Computed values

## Ga$_{2}$O$_{3}$ in the amorphous phase, Ga atom (bonded to 4 O at 1.82 to 1.85 Å), defect-free, melt-quenched sample 6
HSE06 on r²SCAN geometries results
remark: such values missed their lab check; a learned potential made the glass
quadrupole coupling C_Q of ⁷¹Ga: -17.6 MHz

## α-cristobalite SiO2(101) with 4.9 single silanols per nm², N atom (in CuH3N2; bonded to H, N and Cu) of the adsorbed product of the step O-Cu(hfac)* + N2H4 → O-Cu(NHNH2)* + Hhfac (earlier: Cu(hfac)2 binds at O-H and loses hfac as Hhfac), coverage 0.61 per nm²
HSE06 ΔSCF on r²SCAN+rVV10 geometries results
remark: not checked against measurements; the product may have lower forms; less sure, as electrons probably drifted into a level that the hole pulls down; about the mean of a spin-split line
core-level N 1s binding-energy shift (relative to N bonded to 2 H and N in gaseous N2H4): 0.24 eV

## triclinic Ge$_{4}$SeS$_{3}$ (P$\bar{1}$, #2), Bi replacing Se, alloy with an ordered atomic arrangement
DD-RSH-CAM results
remark: spin-orbit coupling matters here, and is left out; a charge may not be stable; this method missed its lab check
transition level above valence band (+1/0): 0.38 eV
transition level below conduction band (+1/0): 1.20 eV
transition level above valence band (0/-1): 0.56 eV
transition level below conduction band (0/-1): 1.01 eV

## NH$_{2}$- and NH-covered beta-phase Si$_{3}$N$_{4}$(0001) (6.0 and 6.0 per nm², respectively), O atom (in a molecule with no bond to the surface; bonded to C; one of 6 alike) of intact adsorbed dicobalt hexacarbonyl tert-butylacetylene, coverage 0.67 × 10¹⁴ cm⁻²
r²SCAN on r²SCAN+rVV10 geometries results
Bader charge of O (ground state): -1.16 e
range of the initial-state O 1s shifts over the like atoms (highest less lowest): 0.21 eV

## fluorinated monoclinic HfO$_{2}$($\bar{1}$11) with a surface F density of 18.3 × 10¹⁴ cm⁻², I atom (bonded to Hf, and to Hf of the surface) of intact adsorbed HfI4, coverage 0.76 × 10¹⁴ cm⁻²
PBEsol ΔSCF on r²SCAN+rVV10 geometries results
remark: its lab check passed, but had no case like this; the surface is metastable, as it has a lower form; at best metastable, as a reacted form is lower; a bond of the surface opens
core-level I 3d5/2 binding energy (from the vacuum level of the adsorbate-free surface, calibrated to one measured line): 625.44 eV

## tetragonal iridium dioxide (IrO$_{2}$) (P4$_{2}$/mnm, #136), C interstitial defect, most stable site, C taken from diamond
PBEsol on rescaled r²SCAN geometries results
remark: not checked against measurements
solution energy (without zero-point energy): 3.80 eV

## monoclinic ZrO2 (P21/c), Ca on Zr's site next to Nb on Zr's site, charge -1
r2SCAN results
remark: such values missed their lab check, which had only other elements
initial-state Zr 3d binding-energy shift from the perfect crystal (one atom 3.1 Å from the defect's centre): -0.36 eV
initial-state Zr 3d binding-energy shift from the perfect crystal (one atom 4.2 Å from the defect's centre): -0.37 eV

## inward hopping of H at the Ru (10$\bar{1}$0) facet, weakest-bound of 10 H adatoms per supercell (14.4 atoms/nm²), from its preferred subsurface site in the top 2.15 Å to its preferred site 2.15 to 4.3 Å below the surface, others still adsorbed
RPBE on rescaled rev-vdW-DF2 geometries results
remark: not checked against measurements
overall barrier (without zero-point energy): 0.66 eV